Simulation summary

formula, space group, functional, result
Ga₂Pd₄MgY, "P4/mmm, no. 123", r²SCAN, interband ε_2 at 0.5 eV 62; interband ε_2 at 0.75 eV 23; interband ε_2 at 1 eV 9.7; interband ε_2 at 1.25 eV 7.6; interband ε_2 at 1.5 eV 9.2; interband ε_2 at 2 eV 10
BiInAu₂, "Pmmn, no. 59", r²SCAN, 6s-projected electron count per Bi site in the occupied bands 1.9; normalized first moment of the occupied Bi 6s projected density of states about E_F -10.98 eV; 6p-projected electron count per Bi site in the occupied bands 3.2; normalized first moment of the occupied Bi 6p projected density of states about E_F -3.11 eV
NdO₂H₂Cl, "P2₁/m, no. 11", r²SCAN, bulk modulus divided by modulus of rigidity 1.95; longitudinal sound velocity v_L 4.65 km/s; shear wave velocity 2.57 km/s; v_m 2.86 km/s; Debye temperature θ_D 365 K; minimum lattice thermal conductivity κ_min 1.0 W/(m·K)
Al₄Pt₃RuY₂, "P4̄m2, no. 115", r²SCAN, unscreened Drude ħω_p 4.22 eV; minimum unscreened plasma energy over polarizations 3.47 eV; position of the lowest plasmon resonance 16.91 eV; localized surface plasmon resonance quality factor −ε_1/ε_2 at 633 nm 0.18; absorptance averaged over the solar spectrum in the opaque limit 40 %; luminous transmittance of a 10 nm thick film 27 %